DFT results

Crystal & Space group & Case & Functional & Remark & Energy of substitution [eV] \\
\hline
CsK4CuO2Se & P4/mmm, #123 & As_O center, 1 in 8 & LDA & doubtful: it includes the strain energy of another functional's geometry & 4.58 \\